DFT results

Hf4Mn (I4/m); r2SCAN; reflectance at a wavelength of 450 nm 52 %; reflectance at a wavelength of 550 nm 51 %; reflectance at a wavelength of 633 nm 50 %; reflectance at a wavelength of 650 nm 50 %